amorphous In-Ga-Zn oxide (In:Ga:Zn = 1:1:4), Zn atom (bonded to 4 O; 3.58 Å from the defect) at an O vacancy (charge 0; the missing O was bonded to 1 In and 3 Zn; nearest metals Zn at 1.5 Å, Zn at 1.6 Å, Zn at 1.6 Å, In at 2.4 Å and Zn at 3.6 Å)
functional: r2SCAN
remark: not checked against measurements; a learned potential made the glass; with the core hole its sign may differ
initial-state Zn 1s core-level binding energy shift relative to the Zn average in the defect-free film: 0.27 eV
Zn 1s binding energy shift without final-state effects, relative to the same atom in the absence of the defect: -0.07 eV

third intermediate in the aqueous cleavage of the Ti-N bond of Ti(OOH)(OH)2-NHTi(OH)3 (a cluster model of titanium nitride in peroxide) by HO2⁻ (keeping its O-O bond), 3 further explicit waters, etchant at 1 mol/L, a path on which the metal first binds the new group; at this point: with the bond whole and a new group other than water on the metal
functional: ωB97M-V/SMD//B3LYP-D4
Ti-N WBO (bond to leaving group): 0.56

aqueous reaction H2O2 + Si(OH)3(OSi(OH)2(NHSiH3)) → SiH3(NH2) + Si(OH)2(OOH)(OSi(OH)3), 1 M undissociated species in pure water, implicit solvent only
functional: LC-ωPBE-D3(BJ)/SMD//B3LYP-D4
remark: checked against only a few measurements
free energy of reaction ΔGr (T = 25 °C): -3.4 kJ mol⁻¹

Cl-decorated O vacancy near the interface of amorphous La2O3 on amorphous SiO2, 1.8 angstroms inside the La2O3 (amorphous) from interface 1
functional: HISS
remark: one site in one model; the defect moves or rebonds away from this site; a lower structure may be missing; includes a wider rearrangement of the stack; not checked against measurements
chlorine binding energy (positive when bound, relative to the free atom) for EF at the top of the valence band of amorphous La2O3: 0.65 eV
binding energy of Cl relative to a free Cl atom (positive if bound), Fermi level at midgap of amorphous La2O3: 3.33 eV